{"formula": "Mn2Fe3Pt2Ni", "sg": "Pmm2", "xc": "SevenNet-0 (machine-learned potential)", "remark": "not the ground state; doubtful: it relaxed to a cell whose proportions differ from the given one's by over 8%", "formation enthalpy [eV/atom]": -0.06}
{"formula": "rhombohedral TaNb4N5", "sg": "R-3m", "case": "external pressure of 6 GPa", "xc": "rev-vdW-DF2", "density of states within about 0.2 eV of the Fermi energy [states/eV per atom]": 0.461}
{"formula": "CuAgGa2Se4", "sg": "P1", "xc": "MS1", "remark": "doubtful: the gap is so narrow that the bands may be crossed or inverted", "calculated band-gap energy [eV]": 0.05}
{"formula": "RuCu3Al6", "sg": "P3m1", "xc": "mBEEF", "density of states within about 0.2 eV of the Fermi energy [states/eV per atom]": 0.198}